Calculated properties

Compound & Case & Functional & Remark & Result \\
\hline
ZnO with the flat-layer hexagonal structure, held unbuckled & clamped to the wurtzite phase's (0001) plane at +2% biaxial strain & LDA & not checked against measurements & lattice parameter a 3.251 Å; unit-cell dimension along the c axis 4.657 Å \\
polar orthorhombic (Pca21) ZrO2 with Sr on 3.12% of the cation sites and compensating vacancies on 1.56% of the O sites & (001) film at +2% biaxial strain, one quasi-random Zr31SrO63 cell & r2SCAN & not checked against measurements & lattice parameter a 5.403 Å; lattice constant b 5.179 Å; unit-cell dimension along the c axis 5.066 Å \\
rutile cell of 8 TiO$_{2}$ formula units with 4 Ti replaced with Al and 2 O atoms removed & lowest arrangement found, stress-free, space group P1, the ideal rutile cell's axes a ≤ b & r2SCAN+rVV10 & not checked against measurements; the rutile cell is probably only metastable & lattice parameter a 4.480 Å; lattice parameter b 4.507 Å; length of lattice vector c 2.936 Å; V$_{f}$.u. 29.63 Å³; maximum lattice angle deviation from 90° 0.7 ° \\
MoPt2-type WPt$_{2}$ & axes a < b < c & PBEsol & - & lattice parameter a 2.761 Å; lattice parameter b 3.938 Å; length of lattice vector c 8.262 Å \\
La-doped wurtzite AlN with La on 16.7% of cation sites, confined to alternate (0001) planes & stress-free, Al40La8N48 cell & PBEsol & not checked against measurements & lattice parameter a 3.247 Å; unit-cell dimension along the c axis 5.220 Å \\
perovskite-phase SrTiO$_{3}$ with Zr occupying 2 of the Ti sites in 8 formula units & one quasi-random cell, stress-free, space group Cmc21, pseudocubic axes a ≤ b ≤ c & LDA & not checked against measurements; its symmetry isn't settled & lattice parameter a 3.908 Å; lattice parameter b 3.908 Å; length of lattice vector c 3.909 Å; V$_{f}$.u. 59.71 Å³; mean octahedron–anion–octahedron bond angle 165.4 °; maximum lattice angle deviation from 90° 0.3 ° \\
Y-doped layered hexagonal Al$_{0.75}$Sc$_{0.25}$N (8.33% of cation sites, layers held flat) & clamped to the wurtzite phase's (0001) plane at +1% biaxial strain, one quasi-random Al32Sc12Y4N48 cell & LDA & not checked against measurements & lattice parameter a 3.298 Å; unit-cell dimension along the c axis 4.441 Å \\
ZrO$_{2}$ (polar orthorhombic Pca2₁) doped with Be on 9.38% of the cation sublattice and charge-balanced by vacancies on 4.69% of O sites & stress-free, one quasi-random Zr29Be3O61 cell & r2SCAN+rVV10 & not checked against measurements; a more distorted form of the stress-free polar phase is lower & lattice parameter a 5.247 Å; lattice constant b 5.068 Å; unit-cell dimension along the c axis 5.083 Å \\